Computed values

According to DD-PBE0 on HSE06 geometries, the (Al_La–V_O) defect complex in hexagonal lanthanum(III) oxide (P-3m1) (charge -2, spin 1, on the O site with 4 La at a mean 2.39 Å, about C1 symmetry, nucleus: La with 6 O at 2.38 to 2.85 Å, 3.92 Å from the atom with the most spin) (remark: hardly checked against measurements for such a metal; the ground state is unsure; probably depends on the cell's size; the orbital term is left out, and may be large; the isotropic part lacks core polarization) has an A_iso(¹³⁹La) of 33.9 MHz and a ¹³⁹La dipolar hyperfine term A_dip (A∥ = A_iso + 2A_dip) of 7.12 MHz.